Simulation summary

[PBEsol on HSE06 geometries] alpha-alumina, V_{O}-V_{O} pair, charge +1, spin 1/2, about Ci symmetry, nucleus: Al with 5 O at 1.84 to 1.95 Å, with the most spin, mean of 2 alike: quadrupole coupling eQVzz/h of ²⁷Al = 6.63 MHz, net spin on the atom (in its Voronoi cell) = 0.154 electrons
[LDA] monoclinic P21/c ZrO2 doped with 12.5% C on the cation sites, zero external stress, random alloy modelled by one Zr28C4O64 SQS (remark: not checked against measurements): mean optical permittivity = 4.89
[HSE06 on r2SCAN+rVV10 geometries] Pca2_1 HfO2 (100) slab in vacuum (6 cation layers), polar axis: c, adsorbed NH3: 1 per face, cell area: 25 Å² (remark: not checked against measurements; sensitive to the arrangement of H; the k-mesh can miss a band edge): ionisation energy (face with the higher vacuum level) = 6.61 eV, ionisation energy (face with the lower vacuum level) = 5.37 eV, electron affinity (face with the higher vacuum level) = 1.86 eV, electron affinity (face with the lower vacuum level) = 0.63 eV, computed band gap (counting any surface states) = 4.74 eV
[r2SCAN-D4//ωB97X-D3(BJ)] gaseous RhCl2(NH2), name: amidodichlororhodium (remark: a ground state's spin is unsure): electronic energy of the triplet relative to the singlet = 0.01 eV
[PBEsol ΔSCF on r2SCAN+rVV10 geometries] bare Co(0001) slab, Cl atom (in Cl2MoO; bonded to Mo, and to Co of the surface) of the adsorbed product of the step MoO2Cl2 → MoOCl2* + O*, adsorbed at a surface density of 1.19 × 10¹⁴ per cm² (remark: its lab check passed, but had no case like this; the product may have lower forms): core-level Cl 2p3/2 binding energy (from the Fermi level, calibrated to one measured line) = 198.80 eV
[r²SCAN] amorphous In-Zn oxide (In:Zn = 1:3), 81 O atoms, defect-free, quenched sample 2 (remark: such values missed their lab check; a learned potential made the glass): mean size of the quadrupole coupling C_Q of ¹⁷O (over all) = 2.33 MHz, mean size of the quadrupole coupling C_Q of ¹⁷O (over the 5 bonded to 3 metals) = 4.08 MHz, mean size of the quadrupole coupling C_Q of ¹⁷O (over the 67 bonded to 4 metals) = 2.23 MHz, mean size of the quadrupole coupling C_Q of ¹⁷O (over the 9 bonded to 5 metals) = 2.13 MHz
[ωB97M-V//ωB97X-D3(BJ)] gas-phase reaction SiCl3(CH2CH2CH3) + Si(O)(OSiH3)3 → SiCl3(CH2CH2CH2) + Si(OH)(OSiH3)3, second reactant: a molecular model of a non-bridging oxygen, which is an Si-O radical; surface modeled: silica (remark: not checked against measurements): reaction enthalpy at 298 K = -83.0 kJ/mol, Gibbs energy of reaction at 100 °C and 1 bar = -87.0 kJ/mol, Gibbs energy of reaction at 200 °C and 1 bar = -88.6 kJ/mol, Gibbs energy of reaction at 300 °C and 1 bar = -90.6 kJ/mol, Gibbs energy of reaction at 400 °C and 1 bar = -92.7 kJ/mol
[RPBE//rev-vdW-DF2] Zn(hfac) adsorbed on Ru(0001), hfac: hexafluoroacetylacetonate (remark: the same calculation in rev-vdW-DF2 missed its lab check; some starts fell apart, so it may be short-lived): formation energy (against Zn(s), H2O(g), CH4(g), HF(g) and H2(g)) = 11.01 eV
[rev-vdW-DF2] SiCl3CH3_ads → SiCl2CH3_ads + Cl_ads on silicon-terminated NiSi2(111): Si-Cl distance in the transition state (breaking bond) = 2.25 Å, magnitude of the transition state's imaginary frequency (rigid slab) = 54 cm-1, net Bader charge on the adsorbate in the transition state = -0.50 e, zero-point correction to the forward barrier = -0.02 eV
[r2SCAN-D4//ωB97X-D3(BJ)] gas-phase dissociative electron attachment e⁻ + WOCl4(NHMe2) → WCl4(NHMe2)⁻ + O (remark: not checked against measurements): thermochemical threshold energy at 0 K = 4.21 eV
[transition-state theory on r2SCAN+rVV10] lone Mo ad-atom on Cu(110) (remark: this method missed its lab check on barriers; the adatom is metastable, as it's lower once it enters or rearranges the surface; functionals disagree on its spin; the prefactor is assumed, and may be tenfold off): rate per path of exchange with a surface atom (25 °C) = 1.7e+08 s⁻¹, rate per path of exchange with a surface atom (100 °C) = 1.1e+09 s⁻¹, rate per path of exchange with a surface atom (250 °C) = 8.6e+09 s⁻¹, rate per path of exchange with a surface atom (400 °C) = 2.7e+10 s⁻¹
[PBEsol on HSE06 geometries] 4H-SiC (P63mc), interstitial W, 4H polytype, charge +1, spin 1/2, about C3v symmetry, nucleus: Si with 4 C at 1.86 to 1.89 Å, 4.93 Å from the atom with the most spin, mean of 3 alike: net spin on the atom (in its Voronoi cell) = 0.003 electrons